{"compound": "orthorhombic MnFePt2", "space_group": "Pmmm", "system": "-0.8% [010] uniaxial strain", "method": "GGA-PBE", "largest Fe–ligand distance in the first coordination shell [Å]": 2.787, "average transverse strain [%]": 0.297}
{"compound": "triclinic SrFe2P4O14", "space_group": "P-1", "system": "(001) in-plane biaxial strain of +1.5%", "method": "GGA-PBEsol", "remark": "not the ground state", "largest Fe–ligand distance in the first coordination shell [Å]": 2.133, "out-of-plane strain normal to (001) [%]": -1.237}
{"compound": "orthorhombic Fe5Co2", "space_group": "Fmmm", "system": "(001) in-plane biaxial strain of +1.2%", "method": "GGA-PBE", "largest Fe–ligand distance in the first coordination shell [Å]": 2.494, "out-of-plane strain normal to (001) [%]": -0.881}
{"compound": "orthorhombic MgFeCr4O8", "space_group": "Imm2", "system": "-1.5% [100] uniaxial strain", "method": "GGA-PBE", "largest Fe–ligand distance in the first coordination shell [Å]": 1.979, "average transverse strain [%]": 0.513}
{"compound": "orthorhombic MnFeNiO4", "space_group": "Imma", "system": "P = 7.5 GPa", "method": "GGA-PBEsol", "largest Fe–ligand distance in the first coordination shell [Å]": 1.873, "dilatation ΔV/V [%]": -3.553}
{"compound": "orthorhombic Fe5Co3PtNi", "space_group": "Amm2", "method": "GGA-PBEsol", "largest Fe–ligand distance in the first coordination shell [Å]": 2.629}
{"compound": "orthorhombic FeCoPtNi", "space_group": "Pmm2", "system": "-1.6% [010] uniaxial strain", "method": "GGA-PBEsol", "largest Fe–ligand distance in the first coordination shell [Å]": 2.630, "average transverse strain [%]": 0.661}
{"compound": "Zr4Mo5Fe3", "space_group": "C2/m", "system": "-1% uniaxial strain along [010]", "method": "GGA-PBE", "largest Fe–ligand distance in the first coordination shell [Å]": 2.642, "average transverse strain [%]": 0.354}
{"compound": "FeCoF4", "space_group": "Cmmm", "system": "-0.8% uniaxial strain along [010]", "method": "GGA-PBE", "largest Fe–ligand distance in the first coordination shell [Å]": 2.109}
{"compound": "orthorhombic MnFeNi2", "space_group": "Pmm2", "system": "-1.2% [100] uniaxial strain", "method": "GGA-PBEsol", "largest Fe–ligand distance in the first coordination shell [Å]": 2.495, "average transverse strain [%]": 0.234}
{"compound": "orthorhombic MnFePt", "space_group": "Fmm2", "system": "-3% [001] uniaxial strain", "method": "GGA-PBE", "largest Fe–ligand distance in the first coordination shell [Å]": 2.727, "average transverse strain [%]": 1.195}
{"compound": "monoclinic Fe3CoNi8", "space_group": "P2/m", "system": "+2.25% [001] uniaxial strain", "method": "GGA-PBE", "largest Fe–ligand distance in the first coordination shell [Å]": 2.571, "average transverse strain [%]": -0.704}
{"compound": "orthorhombic Fe3Co2Ni7", "space_group": "Amm2", "system": "+1% [001] uniaxial strain", "method": "GGA-PBEsol", "largest Fe–ligand distance in the first coordination shell [Å]": 2.509, "average transverse strain [%]": -0.287}
{"compound": "rhombohedral TiBiFe2O6", "space_group": "R3", "system": "+2.4% [1-100] uniaxial strain", "method": "GGA-PBEsol", "remark": "not the ground state; doubtful: the result may have an error that comes from the set-up or the analysis", "largest Fe–ligand distance in the first coordination shell [Å]": 2.204}
{"compound": "orthorhombic Fe2CoNi5", "space_group": "Pmmm", "system": "(100) in-plane biaxial strain of -0.8%", "method": "GGA-PBEsol", "largest Fe–ligand distance in the first coordination shell [Å]": 2.474, "out-of-plane strain normal to (100) [%]": 0.906}
{"compound": "FePt2Cu", "space_group": "Pmmm", "system": "+2% uniaxial strain along [010]", "method": "GGA-PBEsol", "largest Fe–ligand distance in the first coordination shell [Å]": 2.768, "average transverse strain [%]": -0.733}
{"compound": "Fe6Co2PtNi3", "space_group": "Pm", "system": "+1.2% biaxial strain in the (001) plane", "method": "GGA-PBE", "largest Fe–ligand distance in the first coordination shell [Å]": 2.693, "out-of-plane strain normal to (001) [%]": -1.658}
{"compound": "monoclinic Fe3CoB4", "space_group": "Pm", "system": "+1% [001] uniaxial strain", "method": "r²SCAN", "largest Fe–ligand distance in the first coordination shell [Å]": 2.197, "average transverse strain [%]": -0.268}
{"compound": "orthorhombic Fe3CoPt3Ni5", "space_group": "Pmm2", "method": "GGA-PBEsol", "largest Fe–ligand distance in the first coordination shell [Å]": 2.572}
{"compound": "orthorhombic Mn2FeNi3", "space_group": "Pmmm", "system": "-3% [100] uniaxial strain", "method": "GGA-PBEsol", "largest Fe–ligand distance in the first coordination shell [Å]": 2.486}
{"compound": "NiFe", "space_group": "C2/m", "system": "-3% uniaxial strain along [010]", "method": "GGA-PBE", "largest Fe–ligand distance in the first coordination shell [Å]": 2.553, "average transverse strain [%]": 0.790}
{"compound": "FeB4", "space_group": "Pnnm", "system": "at 7.5 GPa", "method": "GGA-PBEsol", "largest Fe–ligand distance in the first coordination shell [Å]": 2.211, "dilatation ΔV/V [%]": -2.482}
{"compound": "orthorhombic MoFe2B4", "space_group": "Immm", "method": "GGA-PBE", "largest Fe–ligand distance in the first coordination shell [Å]": 2.186}
{"compound": "orthorhombic triiron carbide", "space_group": "Pnma", "system": "(100) in-plane biaxial strain of +0.75%", "method": "GGA-PBEsol", "largest Fe–ligand distance in the first coordination shell [Å]": 1.968}